Simulation summary

ωB97X-D3(BJ) gives the saddle point for the gas-phase SiCl(CH3)3 + SiH4 → CH3Si(CH3)2SiH3 + HCl silylation reaction (on the singlet potential energy surface) a magnitude of the imaginary frequency of 544 cm-1, a Si-H distance (additional bond between the two reactants) of 1.71 Å, a Si-H Mayer bond order (additional bond between the two reactants) of 0.29, a Cl-Si distance (additional bond between the two reactants) of 3.34 Å, a Cl-Si Mayer bond order (additional bond between the two reactants) of 0.12 and a total Hirshfeld charge on the first reactant's atoms of -0.17 e.
rev-vdW-DF2 predicts that SiMeCl3 adsorbed on Ir(111), with a quarter layer of O in fcc hollows (2×2) (coverage 0.98 per nm², intact) (remark: at best metastable, as a reacted form is lower in r2SCAN+rVV10) has a shortest bond from adsorbate Cl to surface Ir of 2.68 Å.
DFT (r2SCAN) gives an O atom (bonded to 3 In; 3.04 Å from the defect) at an O vacancy holding two H (charge +2; as one H on metal and a hydroxyl; the missing O was bonded to 3 In and 1 Zn; nearest metals In at 1.9 Å, In at 2.3 Å, Zn at 2.6 Å, In at 2.8 Å and In at 3.4 Å) in amorphous In-Ga-Zn oxide (In:Ga:Zn = 10:1:1) (remark: not checked against measurements; a learned potential made the glass; without the cell's charged background, about 0.2 eV higher per unit of positive charge; with the core hole its sign may differ) an initial-state O 1s binding-energy shift (relative to its element's mean in the defect-free film) of 0.22 eV and an initial-state O 1s binding-energy shift (relative to the same atom without the defect) of 0.22 eV.
PBE0-D3(BJ)//ωB97X-D3(BJ) predicts that the gas-phase ion-pair formation e⁻ + GeCl3(NMe2) → GeCl3⁻ + NMe2⁺ + e⁻ (remark: not checked against measurements; a ground state's spin is unsure; the ion is taken intact, though it has a lower isomer) has a thermochemical threshold energy at 0 K of 7.85 eV.
hybrid DFT (HSE06) gives B on Si's site next to O on N's site in beta-Si3N4 (P63/m) (in its lowest form at each charge) (remark: the pair may not be bound; its two charges lie on unlike sites or axes; not checked against measurements) a transition level above the valence band top at a hydrostatic volume change of -1.5% (0/-2) of 5.066 eV, a transition level above the valence band top at a hydrostatic volume change of +1.5% (0/-2) of 5.080 eV, a transition level above the valence band top at -2% biaxial strain in the (001) plane (0/-2) of 4.792 eV, a transition level above the valence band top at +2% biaxial strain in the (001) plane (0/-2) of 5.339 eV, a transition level above the valence band top at -1% strain under uniaxial stress along [100] in the most favourable orientation (0/-2) of 5.052 eV and a transition level above the valence band top at +1% strain under uniaxial stress along [100] in the most favourable orientation (0/-2) of 5.130 eV.
r²SCAN+rVV10 predicts that the 5-cation-layer free-standing (111) slab of cubic P-43m HfO2 (2 O replaced by NH on each surface per 44 Å² cell) (remark: not checked against measurements; the film left that phase as it relaxed, and what it became depends on the search; sensitive to the arrangement of H) has a magnitude of the difference between its faces' vacuum levels of 1.94 eV.
r²SCAN on r²SCAN+rVV10 geometries predicts that one HCl molecule in Si30C10O55H30 supercell representing OSG (SiCOH) with 1 terminal methyl per 3 Si (remark: not checked against measurements; the glass is a bond-switching model) has a solution energy at the lowest site (from the free gas, negative if bound, median over 5 cells) of -0.24 eV.
hybrid DFT (HSE06) predicts that C on O's site in β-Ga2O3 (C2/m) (in its lowest form at each charge) (remark: not checked against measurements) has a transition level above valence band (+4/0) of 2.30 eV.
PBE0-D3(BJ)/SMD//B3LYP-D4 predicts that Ge–H bond cleavage in the germanium cluster model GeH(GeH3)2-H by OH⁻ in aqueous solution (associative pathway, 2 additional explicit waters, etchant concentration 1 mol/L) (remark: this method missed its lab check; the change with temperature is unreliable; rough, as its top isn't a saddle; ωB97M-V's barriers for Ge and SiGe are far above those from measured etch rates) has a log10 of the Eyring rate per bond in s⁻¹ (80 °C, 1 mol/L of etchant) of -5.2.
RPBE on rescaled rev-vdW-DF2 geometries gives substitutional Pd at the Al site 2.5 Å below the Al/Sc-terminated Al3Sc(111) surface (remark: the same calculation in rev-vdW-DF2 missed its lab check on pure metals) a substitution energy (Pd taken from solid Pd, Al returned to solid Al) of -0.74 eV and a segregation energy (from the like site 4.9 Å deep, negative if this site is favored) of 0.18 eV.
r²SCAN+rVV10 gives the etch step (*Si)(*SiH)2SiH + MeOH(g) → (*Si)(*SiH)2Si(OCH3) + H2(g) (MeOH replacing H) on (110) surface of silicon with every outermost atom terminated by a single hydrogen atom (A_cell = 1.25 nm²) (remark: this method missed its lab check on barriers) an activation barrier (from the adsorbed state) of 1.53 eV, a transition-state energy (relative to the separated reactants) of 1.31 eV, a reverse barrier (from the adsorbed products) of 2.04 eV and an overall barrier (largest rise from any state to a later one, desorption included) of 1.53 eV.
HSE06-D3(BJ)//r²SCAN+rVV10 gives the reaction butanal → C4H8O(CH3)* (in which the surface's Si-C bond parts, with what it took from the surface in brackets) on methylated amorphous SiO2 (a model of SiOCH), with 2.8 Si-CH3 and 1.4 OH per nm² (1.45 nm² cell) (remark: r2SCAN+rVV10 missed its lab check on barriers; one patch of a glass that a learned potential made; the slab may have a lower form) an activation barrier (from the adsorbed state) of 2.83 eV and a transition-state energy (relative to the separated reactants) of 1.93 eV.
a collision-limit estimate on ωB97M(2)//PBE0-D3(BJ) with Lindemann falloff gives the gas-phase reaction Ru(chd)(CO)3 → Ru(chd)(CO)2 + CO (chd: 1,3-cyclohexadiene) (remark: not checked against measurements) a log10 of an upper bound on the rate constant in s⁻¹ (300 °C, in 100 Pa of N2) of 2.7.
ωB97X-D3(BJ) predicts that gaseous Al(vinyl)Cl⁻ (singlet, anion of: chloro(vinyl)aluminium) has a Al-C distance (center to ligand) of 2.038 Å, a Al-Cl distance of 2.297 Å and a C-Al-Cl angle of 96 degrees.
r²SCAN+rVV10 gives 5L-MoS2 in the AbA/CaC/AbA/CaC/AbA configuration (stacking written from the bottom layer up, anion sites capitalized) a lattice constant (fixed at the lone layer's) of 3.171 Å, an electrostatic potential step (vacuum above minus below) of 0.0 mV and an out-of-plane 2D polarization (positive upward) of 0.000 pC/m.
ωB97M(2)//PBE0-D3(BJ) gives the gas-phase reaction [GeF2]2 → 2 GeF2 (remark: not checked against measurements) a dissociation enthalpy at 298 K of 88.2 kJ/mol.